Computed values

Crystal; Symmetry; System; Functional; Remark; Result; experiment
Zr2Si3; Fdd2, orthorhombic; -; vdW-DF-cx; -; DOS within ~0.2 eV of EF 0.529 states/eV per atom; -
HfNbSi; Ima2, orthorhombic; same cell size and shape as HfWSi; LDA; -; DOS within ~0.2 eV of EF 0.561 states/eV per atom; -
orthorhombic NiGe; Pnma, orthorhombic; uniaxially strained by +2% along [001], zero transverse strain; r2SCAN+rVV10; -; "DOS within ~0.2 eV of EF 0.322 states/eV per atom; energy relative to the unstrained structure 3.101 meV atom⁻¹; σ (uniaxial, tension positive) 3.668 GPa"; -
In2AlNSb2; P3m1, trigonal; at 2 gigapascals; HSE06; -; DOS within ~0.2 eV of EF 0.115 states/eV per atom; -
Ti2SiMoC4; P3m1, trigonal; -; BLYP; -; DOS within ~0.2 eV of EF 0.297 states/eV per atom; -
B2 MnPd; Pm-3m, cubic; +2.4% biaxial strain in (001), no Poisson relaxation; PBEsol; not the ground state; "DOS within ~0.2 eV of EF 0.546 states/eV per atom; spin polarisation in the vicinity of the Fermi level -50.07 %; max. atomic spin moment ms 4.025 Bohr magnetons; average in-plane normal stress (+ tensile, − compressive) 5.958 GPa"; unstrained MnPd (CuAuI type, P4/mmm): ordered moment 4.4 μB (for Mn, 298 K, neutron diffraction)
SrCu2Sn2; C2/m, monoclinic; -; r2SCAN+SOC; -; DOS within ~0.2 eV of EF 0.383 states/eV per atom; -
In4LiI5; R-3m, rhombohedral; same cell size and shape as Ag4LiI5; r2SCAN; -; DOS within ~0.2 eV of EF 0.028 states/eV per atom; -
ScCo2Zr; Fm-3m, cubic; -; HSE03; -; "DOS within ~0.2 eV of EF 0.410 states/eV per atom; spin polarisation in the vicinity of the Fermi level 30.06 %; max. atomic spin moment ms 1.571 Bohr magnetons"; -
TiRh2; Cmmm; +1% biaxial strain in the (001) plane; r2SCAN; -; "DOS within ~0.2 eV of EF 0.658 states/eV per atom; energy relative to the unstrained structure 2.971 meV atom⁻¹; average in-plane normal stress (+ tensile, − compressive) 3.146 GPa"; -
Sr4Cu2N; I4/mmm, tetragonal; -; HSE06; -; DOS within ~0.2 eV of EF 0.408 states/eV per atom; -
Zr2BiSb; R3m, rhombohedral; -0.75% strain applied along the [0001] axis; HSE06; -; "DOS within ~0.2 eV of EF 0.188 states/eV per atom; average Fermi velocity 3.184 10⁵ m/s; energy relative to the unstrained structure 0.347 meV atom⁻¹; σ (uniaxial, tension positive) -0.570 GPa"; -